Simulation summary

| Formula | System | Method | Remark | Result |
|---|---|---|---|---|
| a 5-layer stack of WSe2 in AbA BcB AbA BaB AbA stacking | sites lettered from the bottom, anions in capitals | optB86b-vdW | not checked against measurements | vertical distance between the adjacent surface atomic planes of layers 1 and 2, counted from the bottom 3.197 Å; vertical distance between the adjacent surface atomic planes of layers 2 and 3, counted from the bottom 3.198 Å; vertical distance between the adjacent surface atomic planes of layers 3 and 4, counted from the bottom 3.189 Å; vertical distance between the adjacent surface atomic planes of layers 4 and 5, counted from the bottom 3.188 Å |
| 4-layer MoS₂ structure ordered AbA, BaB, AbA, BaB from bottom to top | site order: bottom to top, uppercase = anion | rev-vdW-DF2 | not checked against measurements | vertical distance between the adjacent surface atomic planes of layers 1 and 2, counted from the bottom 3.041 Å; vertical distance between the adjacent surface atomic planes of layers 2 and 3, counted from the bottom 3.040 Å; vertical distance between the adjacent surface atomic planes of layers 3 and 4, counted from the bottom 3.041 Å |